DFT results

compound; symmetry; system; method; remark; total gold spin population [electrons]; total sodium spin population [electrons]; total silicon spin population [electrons]
diamond cubic elemental silicon; Fd-3m; Au_Si–Na_i, charge +1, spin 1/2, about Cs symmetry; PBEsol on HSE06 geometries; the ground state is unsure; 0.12; 0.01; 0.87